r2SCAN run on Sc3ZrCu4 (P4/mmm), (100) surface, ending in half a plane of Cu over Sc3Zr finished: E_vac − EF = 3.83 eV
r2SCAN+rVV10 with HSE06 band edges run on cadmium diarsenide (CdAs2) (#98), substitutional Ge impurity at the As site, in the growth that favours it most finished: E_form at the VBM (q = 0) = 1.41 eV, E_form at the VBM (q = -1) = 1.49 eV